{"formula": "Ca₃InGa", "sg": "Cmcm, No. 63", "xc": "r2SCAN+D4", "volume [Å³ per atom]": 29.4}
{"formula": "Au₃Al₂", "sg": "Pnma, No. 62", "xc": "PBEsol", "remark": "doubtful", "density of states within about 0.4 eV of the Fermi level [states/eV per atom]": 0.221}
{"formula": "BaBi₂As", "sg": "C2/m, No. 12", "xc": "LDA", "remark": "doubtful: it includes the strain energy of another functional's geometry", "energy of mixing from BaAs3 and BaBi3 in the C2/m structure [meV/atom]": 57.26}
{"formula": "Zr₂Fe₃Rh", "sg": "P6₃/mmc, No. 194", "case": "neutral Zr antisite on the Fe site, 36-atom cell, μ_i = μ_i(pure element)", "xc": "MACE-MPA-0 (machine-learned potential)", "defect formation energy [eV]": 0.95}